Within r2SCAN ΔSCF on r2SCAN+rVV10 geometries, a Hf atom (in C12H34HfN4; bonded to 4 N, and to O of the surface) of reacted Hf(NEtMe)4 (turned into C12H34HfN4 (with H2 from the slab, on O)) on α-cristobalite SiO2(101) with 4.9 single silanols per nm² (coverage 0.61 per nm²) (remark: not checked against measurements; other products may be lower; less sure for a transition metal in a compound) is found to have a core-level Hf 4f7/2 binding-energy shift (relative to Hf bonded to 4 N in gaseous Hf(NEtMe)4) of 1.76 eV, an initial-state part of the Hf 4f7/2 shift (relative to Hf bonded to 4 N in gaseous Hf(NEtMe)4) of 2.19 eV and a final-state (screening) part of the Hf 4f7/2 shift (relative to Hf bonded to 4 N in gaseous Hf(NEtMe)4) of -0.43 eV.
Within PBEsol ΔSCF on r2SCAN+rVV10 geometries, a Hf atom (in C13H17HfO; bonded to O and 10 C, and to O of the surface) of the adsorbed product of the step O-H* + Hf(MeCp)2Me(OMe) → O-Hf(MeCp)2(OMe)* + CH4 on hydroxylated (-111) surface of monoclinic HfO₂ with 2.3 terminal and 2.3 bridging OH groups per nm² (adsorption density 0.76 nm⁻²) (remark: its lab check passed, but had no case like this; the product may have lower forms; less sure for a transition metal in a compound) is found to have a core-level Hf 4f7/2 binding-energy shift (relative to the substrate's own line) of 0.15 eV.
Within PBEsol ΔSCF on r2SCAN+rVV10 geometries, a Hf atom (bonded to 4 Br, and to 3 O of the surface) of intact adsorbed HfBr4 on non-crystalline Al₂O₃ carrying 7.2 OH per nm² of surface (adsorption density 0.90 nm⁻²) (remark: not checked against measurements; one small patch, and a learned potential made the glass; the surface is metastable, as it has a lower form; a bond of the surface opens; less sure for a transition metal in a compound) is found to have a core-level Hf 4f7/2 binding-energy shift (relative to Hf bonded to 4 Br in gaseous HfBr4) of -1.82 eV.
Within PBEsol ΔSCF on r2SCAN+rVV10 geometries, a Hf atom (bonded to 3 N and 5 C, and to 2 O of the surface) of intact adsorbed HfCp(NMe2)3 on p(2×1)-O/Mo(110) (0.5 ML, threefold hollow) (adsorption density 0.89 nm⁻²) (remark: not checked against measurements; at best metastable, as a reacted form is lower; less sure for a transition metal in a compound) is found to have a core-level Hf 4f7/2 binding-energy shift (relative to Hf bonded to 3 N and 5 C in gaseous HfCp(NMe2)3, after adding the adsorbate-free surface's work function) of 1.04 eV.